First-principles data

Crystal  System  Functional  Remark  Stable charge with the Fermi level at the VBM of orthorhombic HfO2 [e]  Stable charge with the Fermi level at the CBM of orthorhombic HfO2 [e]
O-vacancy defect near the HfO2(100) (orthorhombic)/SiO2 (amorphous) interface  0.3 Å from interface 2 on the o-HfO2 side, site with 2 Hf and 1 Si neighbours  TASK  one site in one model; shallow levels aren't counted; the defect moves or rebonds away from this site  2  -2